First-principles data

When the Be-Ti pair (Be_Ga–Ti_Ga) in β-Ga2O3 [C2/m, #12] (charge +1, spin 1/2, on the Ga site with 4 O at a mean 1.84 Å and the Ga site with 6 O at a mean 2.00 Å, about Cs symmetry, nucleus: Ga with 4 O at 1.82 to 1.86 Å, 3.24 Å from the atom with the most spin) is calculated with r2SCAN on HSE06 geometries (remark: the isotropic part lacks core polarization; in a test radical the isotropic part was over 25% off the all-electron value), the Fermi contact term for ⁶⁹Ga is -2.33 MHz and the dipolar hyperfine coupling T(⁶⁹Ga) (A∥ = A_iso + 2T) is 0.48 MHz. We ran DD-PBE0 on HSE06 geometries on Cr at the Ga position in 3C-GaP (charge 0, spin 3/2, about C3v symmetry, nucleus: Ga with 4 P at 2.35 to 2.36 Å, 3.96 Å from the atom with the most spin, mean of 3 alike) (remark: the isotropic part lacks core polarization) and found that its Fermi contact term for ⁶⁹Ga is 44.5 MHz and its dipolar hyperfine coupling T(⁶⁹Ga) (A∥ = A_iso + 2T) is 2.08 MHz. When the As-Ga pair (As_Si–Ga_Si) in α-quartz SiO2 [P3221, #154] (charge -1, spin 1/2, about C1 symmetry, nucleus: Ga with 4 O at 1.80 to 1.82 Å, part of the defect, 3.25 Å from the atom with the most spin) is calculated with r2SCAN on HSE06 geometries (remark: this charge is never the stable one; the isotropic part lacks core polarization; in a test radical the isotropic part was over 25% off the all-electron value), the Fermi contact term for ⁶⁹Ga is 72.1 MHz and the dipolar hyperfine coupling T(⁶⁹Ga) (A∥ = A_iso + 2T) is 3.49 MHz. When the Li-Zn pair (Li_Zn–Zn_Ga) in monoclinic InGaZnO4 [P2/m, #10] (Ga and Zn ordered in rows, charge +1, spin 3/2, about C1 symmetry, nucleus: Ga with 5 O at 1.87 to 2.14 Å, 1.91 Å from the atom with the most spin) is calculated with HSE (remark: the isotropic part lacks core polarization), the Fermi contact term for ⁶⁹Ga is -27.5 MHz and the dipolar hyperfine coupling T(⁶⁹Ga) (A∥ = A_iso + 2T) is -0.37 MHz. When Ir at the Ga position in zincblende GaAs (charge +1, spin 1/2, about C3v symmetry, nucleus: Ga with 4 As at 2.45 to 2.46 Å, 8.07 Å from the atom with the most spin, mean of 3 alike) is calculated with HSE (remark: sensitive to the k-mesh; rough, as it's sensitive to the k-mesh; the isotropic part lacks core polarization), the Fermi contact term for ⁶⁹Ga is 23.8 MHz and the dipolar hyperfine coupling T(⁶⁹Ga) (A∥ = A_iso + 2T) is 1.00 MHz. When the Al-F pair (Al_Ga–F_i) in α-GaN (charge 0, spin 1/2, about Cs symmetry, nucleus: Ga with 4 N at 1.94 to 1.95 Å, 1.94 Å from the atom with the most spin, mean of 2 alike) is calculated with DD-PBE0 on HSE06 geometries (remark: this charge is never the stable one; the isotropic part lacks core polarization), the Fermi contact term for ⁶⁹Ga is -59.7 MHz and the dipolar hyperfine coupling T(⁶⁹Ga) (A∥ = A_iso + 2T) is -1.19 MHz. When the Ga-Ge pair (Ga_Al–Ge_Al) in wurtzite AlN (charge 0, spin 1/2, about Cs symmetry, nucleus: Ga with 4 N at 1.93 to 1.98 Å, part of the defect, 3.21 Å from the atom with the most spin) is calculated with DD-PBE0 on HSE06 geometries (remark: this charge is never the stable one; rough, as it's sensitive to the k-mesh; the isotropic part lacks core polarization), the Fermi contact term for ⁶⁹Ga is 0.13 MHz and the dipolar hyperfine coupling T(⁶⁹Ga) (A∥ = A_iso + 2T) is 0.25 MHz. When the Ga-Sc pair (Ga_Zr–Sc_Zr) in monoclinic ZrO2 [P21/c, #14] (charge -1, spin 1/2, about C1 symmetry, nucleus: Ga with 6 O at 1.92 to 2.11 Å, part of the defect, 2.11 Å from the atom with the most spin) is calculated with r2SCAN on HSE06 geometries (remark: this charge is never the stable one; the isotropic part lacks core polarization; in a test radical the isotropic part was over 25% off the all-electron value), the Fermi contact term for ⁶⁹Ga is -55.2 MHz and the dipolar hyperfine coupling T(⁶⁹Ga) (A∥ = A_iso + 2T) is -1.15 MHz. We ran PBEsol on HSE06 geometries on F on O's site next to Ga on Sn's site in rutile SnO2 [P42/mnm] (charge +1, spin 1/2, about Cs symmetry, nucleus: Ga with 5 O at 1.89 to 2.18 Å, part of the defect, 2.18 Å from the atom with the most spin) (remark: the isotropic part lacks core polarization) and found that its Fermi contact term for ⁶⁹Ga is -40.3 MHz and its dipolar hyperfine coupling T(⁶⁹Ga) (A∥ = A_iso + 2T) is -0.78 MHz.